DFT results

O-site F dopant in amorphous InGaZnO (In/Ga/Zn = 3/2/1), first shell of the O site before the defect is introduced: Ga at 1.82 Å, Zn at 1.88 Å, In at 2.14 Å
functional: DFT-HSE06
remark: a learned potential made the glass; not checked against measurements; one site in one model
O vacancy filling energy relative to ½F2 (q = 0 empty, q = +1 filled, EF at the CBM, negative if exothermic): -4.51 eV
O vacancy filling energy relative to ½F2 (q = +2 empty, q = +1 filled, EF at the CBM, negative if exothermic): -4.47 eV

O-site Cl dopant in amorphous InGaZnO (In/Ga/Zn = 5/1/6), O site, originally CN = 3 with r(O–Zn) = 1.90, 1.93 Å and r(O–In) = 2.09 Å
functional: DD-PBE0
remark: a learned potential made the glass; not checked against measurements; one site in one model; includes a lasting rearrangement of the glass
O vacancy filling energy relative to ½Cl2 (q = 0 empty, q = +1 filled, EF at the CBM, negative if exothermic): -1.84 eV
O vacancy filling energy relative to ½Cl2 (q = +2 empty, q = +1 filled, EF at the CBM, negative if exothermic): -2.17 eV

Cl dopant at the O site of amorphous Ga-Zn-O with cation ratio Ga:Zn = 5:1, 3-fold O site, pre-defect bonds to Ga of 1.83/1.84/1.92 Å
functional: HISS
remark: a learned potential made the glass; not checked against measurements; one site in one model
O vacancy filling energy relative to ½Cl2 (q = 0 empty, q = +1 filled, EF at the CBM, negative if exothermic): 0.71 eV
O vacancy filling energy relative to ½Cl2 (q = +2 empty, q = +1 filled, EF at the CBM, negative if exothermic): -2.77 eV

Cl dopant at the O site of amorphous In-Ga-O with cation ratio In:Ga = 1:5, O site, originally CN = 3 with r(O–Ga) = 1.85, 1.86 Å and r(O–In) = 2.18 Å
functional: HSE06 (relaxed in HSE06)
remark: a learned potential made the glass; not checked against measurements; one site in one model
O vacancy filling energy relative to ½Cl2 (q = 0 empty, q = +1 filled, EF at the CBM, negative if exothermic): -1.20 eV
O vacancy filling energy relative to ½Cl2 (q = +2 empty, q = +1 filled, EF at the CBM, negative if exothermic): -3.03 eV

chlorine-on-oxygen substitutional defect in InGaZnO4 (amorphous), O site coordinated by one Ga (1.90 Å), one Zn (2.13 Å) and two In (2.18, 2.25 Å) in the pristine host
functional: DFT-r2SCAN
remark: a learned potential made the glass; not checked against measurements; one site in one model; includes a lasting rearrangement of the glass
O vacancy filling energy relative to ½Cl2 (q = 0 empty, q = +1 filled, EF at the CBM, negative if exothermic): -2.63 eV
O vacancy filling energy relative to ½Cl2 (q = +2 empty, q = +1 filled, EF at the CBM, negative if exothermic): -2.32 eV

O-site F dopant in amorphous InGaZnO (In/Ga/Zn = 3/1/1), original O-site coordination: 1 Ga + 3 In at 1.87, 2.18, 2.25 and 2.30 Å, respectively
functional: HSE06 (relaxed in HSE06)
remark: a learned potential made the glass; not checked against measurements; one site in one model
O vacancy filling energy relative to ½F2 (q = 0 empty, q = +1 filled, EF at the CBM, negative if exothermic): -4.36 eV
O vacancy filling energy relative to ½F2 (q = +2 empty, q = +1 filled, EF at the CBM, negative if exothermic): -4.63 eV

F on O's site in amorphous In-Zn oxide (In:Zn = 1:3), at an O site originally bonded to Zn at 1.93 Å, Zn at 1.96 Å, In at 2.17 Å, Zn at 2.19 Å
functional: DFT-r2SCAN
remark: a learned potential made the glass; not checked against measurements; one site in one model
O vacancy filling energy relative to ½F2 (q = 0 empty, q = +1 filled, EF at the CBM, negative if exothermic): -5.32 eV
O vacancy filling energy relative to ½F2 (q = +2 empty, q = +1 filled, EF at the CBM, negative if exothermic): -4.21 eV

O-site F dopant in amorphous InGaZnO (In/Ga/Zn = 1/3/2), 3-fold O site, pre-defect bonds to Ga of 1.87/1.87/1.88 Å
functional: DD-PBE0
remark: a learned potential made the glass; not checked against measurements; one site in one model
O vacancy filling energy relative to ½F2 (q = 0 empty, q = +1 filled, EF at the CBM, negative if exothermic): -3.63 eV
O vacancy filling energy relative to ½F2 (q = +2 empty, q = +1 filled, EF at the CBM, negative if exothermic): -5.73 eV